1. SnPb3SSe3 (space group Pmm2): SOGGA11 V/N 27 Å³/atom
2. CaPtGeSi2 (space group Fmm2): DFT (PBEsol) DOS within ~0.4 eV of EF 0.286 states/eV per atom
3. SeOCl2 (space group #11): vdW-DF3-opt2 calculated lowest direct band-gap energy E_dir 2.948 eV
4. ordered Ge0.2Si0.8C (space group #119): DFT (r2SCAN) harmonic mean of the directional hole effective masses 0.462 m0
5. KAg2AsCl6 (space group #148): DFT (r2SCAN) low-frequency dielectric constant 21
6. Li2LaYTe4 (space group #10): AM05 V/N 29 Å³/atom
7. CoI3 (space group #148), at 6 GPa: rVV10 frequency of the lowest Γ-point optical mode (negative values denote imaginary frequencies) 71.73 cm⁻¹
8. LiLuC2O6 (space group #148), uniaxially strained by +0.8% along [0001]: DFT (PBEsol) (remark: without LO-TO splitting) ω_max(Γ) 1432 cm⁻¹
9. In4PN2Sb (space group #115): PET-OMAD-S (machine-learned potential) B0 78 GPa
10. Cu2B2S3Se (space group #5), +2% (001) biaxial strain, out-of-plane dimension fixed: DD-RSH-CAM calculated VBM–CBM gap 3.0 eV
11. GaOF (space group #160), at 6 GPa: HSE06+D3 frequency of the lowest Γ-point optical mode (negative values denote imaginary frequencies) 213.0 cm⁻¹
12. Zn4Al (space group #12): DFT (PBEsol) (remark: without LO-TO splitting) ω_max(Γ) 282 cm⁻¹
13. CdSb2S4 (space group #12): HSE06+D3(BJ) electron effective mass 0.31 m0
14. Cs2La2ZnCdS6 (space group #38): DFT (r2SCAN) calculated density 4.100 g/cm^3, ⟨dNN⟩ 2.704 Å, lattice constant a 11.22 Å, cell length b 4.267 Å, c-axis length 15.45 Å, mean distance between the S site and its first-shell neighbors 2.582 Å
15. ScRh2In (space group #225): MACE-MPA-0 (machine-learned potential) V/N 17 Å³/atom
16. RbBi2 (space group #227): DFT-LDA ΔEf -0.3 eV per atom
17. MgNiCuSn (space group #216): DFT (r2SCAN) frequency of the lowest Γ-point optical mode (negative values denote imaginary frequencies) 105.2 cm⁻¹, e-ph coupling constant 0.365, electronic mean free path at room temperature 13.60 nm
18. TiSn3O8 (space group #21): DFT (r2SCAN) V/N 13 Å³/atom
19. Heusler TiAu2In: DFT-LDA Fermi velocity averaged over the Fermi surface 3.906 10⁵ m/s
20. BaCu2SiS4 (space group #121): rSCAN (remark: doubtful: it includes the strain energy of another functional's geometry) ΔEf -1.0 eV per atom
21. ordered MgS0.25Te0.75 (space group #38): DFT (r2SCAN) (remark: without LO-TO splitting) ω_max(Γ) 304 cm⁻¹
22. Hf2Ru (space group #164): SevenNet-l3i5 (machine-learned potential) ΔEf -0.4 eV per atom
23. Rb3NbSeTe3 (space group #160), (0001) in-plane biaxial strain of +1.2%: DFT (PBEsol) V/N 41 Å³/atom
24. molybdenum diphosphide (space group #36), +2% (100) biaxial strain, out-of-plane dimension fixed: DFT-LDA DOS within ~0.2 eV of EF 0.167 states/eV per atom, elastic strain energy 16.54 meV per atom, mean in-plane normal stress in the tension-positive convention 9.023 GPa